Calculated properties

According to DFT (LDA), a sheet of InSbSeTe2 [R3m] (3 layers) (remark: doubtful) has a work function of 5.00 eV. At the DFT-PBEsol level, Ti2HgSn(110) surface [Pmmm] (film 9.7 angstroms in thickness) shows a work function of 4.31 eV. According to DFT-PBE, PtCuSn2(10-10) surface [P-3m1] (film 7.1 angstroms in thickness) has a work function of 4.25 eV. According to DFT-PBEsol, RuFe2(100) surface [Fmmm] (film 5.7 angstroms in thickness) has a work function of 3.91 eV.